First-principles data

r²SCAN predicts that cubic Ir2CoGa [Fm-3m] has a calculated density of 15.98 g cm⁻³, an energy above the convex hull of competing phases of 33 meV/atom, a crystal binding energy relative to isolated atoms of 5.64 eV atom⁻¹ and a N(EF) of 1.08 per eV per atom.